DFT results

When ReTeSe (F-43m) is calculated with DFT-r2SCAN, the ρ is 9.58 g cm⁻³ and the cohesive energy is 4.42 eV atom⁻¹.
When V2WRh9 (R-3m) is calculated with DFT-r2SCAN, the ρ is 12.28 g cm⁻³, the ΔE vs. competing phases is -1 meV/atom, the cohesive energy is 5.90 eV atom⁻¹ and the total density of states (TDOS) at EF is 0.57 per eV per atom.
When MoPt3 (Pm-3m) is calculated with DFT-PBE, the ρ is 18.05 g cm⁻³, the ΔE vs. competing phases is 174 meV/atom, the cohesive energy is 5.87 eV atom⁻¹ and the total density of states (TDOS) at EF is 0.83 per eV per atom.
We ran DFT-r2SCAN on Ag2SbF6 (F-43m) (without spin polarization) and found that its ρ is 4.21 g cm⁻³ and its cohesive energy is 3.39 eV atom⁻¹.